Computed values

When Cu3 O4 [C2/m] is calculated with r2SCAN meta-GGA (remark: the magnetic order is undecided), the net magnetic moment is 0.14 μB/atom.
We ran r2SCAN+rVV10 on cubic perovskite KMgF₃ and found that its net magnetic moment is 0.00 μB/atom.
We ran r2SCAN meta-GGA on F3 Sn1 Tl1 [R3c] and found that its net magnetic moment is 0.00 μB/atom.
We ran r2SCAN+rVV10 on Hf1 Pb6 Sn2 Te13 Y2 [P1̄] and found that its net magnetic moment is 0.00 μB/atom.
When NiThN2 [I4/mcm] is calculated with r2SCAN meta-GGA, the net magnetic moment is 0.00 μB/atom.
We ran r2SCAN meta-GGA on Ni1 Sn3 Y1 [Cmmm] and found that its net magnetic moment is 0.00 μB/atom.
When Ac1 Fe1 O3 [Pm3̄m] is calculated with r2SCAN meta-GGA, the net magnetic moment is 0.00 μB/atom.
We ran DFT (PBEsol) on ZrSiSe [P4/nmm] and found that its net magnetic moment is 0.00 μB/atom.
When Al1 Be1 O4 Tl1 [Pnma] is calculated with r2SCAN meta-GGA, the net magnetic moment is 0.00 μB/atom.
When Bi₂Rh₂O₇ pyrochlore is calculated with SCAN (remark: the magnetic order is undecided), the net magnetic moment is 0.04 μB/atom.
We ran r2SCAN meta-GGA on Pd7 Ru1 [P6₃/mmc] and found that its net magnetic moment is 0.69 μB/atom.
We ran r2SCAN+rVV10 on ZnSi7AsP [R3m] and found that its net magnetic moment is 0.00 μB/atom.
When Hf6Ni7Ga16 [Fm-3m] is calculated with r2SCAN meta-GGA, the net magnetic moment is 0.00 μB/atom.
We ran r2SCAN meta-GGA on Ta3Pd4 [P4/mmm] and found that its net magnetic moment is 0.00 μB/atom.
When ZrAl2Si [Pmma] is calculated with r2SCAN meta-GGA, the net magnetic moment is 0.00 μB/atom.
We ran r2SCAN+rVV10 on Lu4Pd3 [I4/mmm] and found that its net magnetic moment is 0.00 μB/atom.
When Ca2 In1 Ir2 [C2/c] is calculated with r2SCAN meta-GGA, the net magnetic moment is 0.00 μB/atom.
We ran r2SCAN+U+rVV10 on Ni3(Se2O7)(SeO4)2 [C2/m] and found that its net magnetic moment is 0.00 μB/atom.
We ran HSE06+D3 on As2 Ge1 Se4 [R3̄m] and found that its net magnetic moment is 0.00 μB/atom.
We ran r2SCANh on Cd16InGe8Si8P31 [P1] and found that its net magnetic moment is 0.00 μB/atom.
When Be1 Cs1 H5 Si1 [C2/m] is calculated with r2SCANh, the net magnetic moment is 0.00 μB/atom.
We ran r2SCAN meta-GGA on Gd2 O7 Ti2 [Fd3̄m] and found that its net magnetic moment is 0.00 μB/atom.
When Bi8 In3 O28 Ru1 Ta3 W1 [P1] is calculated with HSE06 hybrid DFT, the net magnetic moment is 0.00 μB/atom.
When Ge1 In18 S35 Sb6 [Pm] is calculated with HSEsol, the net magnetic moment is 0.00 μB/atom.